DFT results

RPBE//rev-vdW-DF2 gives C2H5* dissociating to C2H4* + H* on Al/Cu-terminated η2-CuAl(001) (b < c < a) (remark: not checked against measurements) a ΔE_rxn (species adsorbed separately) of 0.29 eV.